1. ZrIr2SiGe (space group I4mm), -3% uniaxial strain along [001]: r2SCAN volume 16 Å³ per atom
2. Sc2VAlO6 (space group R3): r2SCAN volume 10 Å³ per atom
3. Hf3Zr3FeSb2 (space group P-62m): PBEsol calculated band gap 0.0 eV
4. C8H8N2O2 (space group C2/c), at 3 GPa: HSE06+D3(BJ) (remark: without LO-TO splitting) highest zone-center phonon frequency 3266 cm⁻¹
5. PtSc2SnO6 (space group R3): r2SCAN formation energy -2.3 eV per atom
6. Rb3TaSeTe3 (space group Cm), Cm order with 53% unlike pairs: HSE06 volume 43 Å³ per atom
7. La2Ir4GaPb3 (space group P-4m2): vdW-DF-C09 density of states within about 0.2 eV of the Fermi level 0.621 states/eV per atom
8. ordered In0.5Al0.5P0.25As0.75 (space group Cmm2), -3% biaxial strain in the (001) plane: r2SCAN volume 24 Å³ per atom